HSE06 on r2SCAN geometries predicts that an O atom (bonded to 2 Ga and 1 Zn; 2.98 Å from the defect) at interstitial H (charge -1; as a hydroxyl; nearest metals Zn at 2.4 Å, Zn at 2.5 Å, Zn at 2.6 Å, In at 3.3 Å and Ga at 3.4 Å) in amorphous InGaZnO4 of low density (5.53 g/cm³) (remark: such values missed their lab check; a learned potential made the glass; it may ionize in a larger cell; metals trap two of the electrons, and in HSE06 such forms are almost never as stable as charge +1; includes a lasting rearrangement of the glass) has a quadrupole coupling C_Q of ¹⁷O of 4.80 MHz.
LAK on r2SCAN geometries predicts that an O atom (bonded to 2 In and 1 Zn at 1.88 to 2.07 Å) in In-Ga-Zn oxide (amorphous, 2:1:1 metal atomic ratio) (defect-free, quenched sample 5) (remark: such values missed their lab check; a learned potential made the glass) has a quadrupole coupling C_Q of ¹⁷O of 4.18 MHz.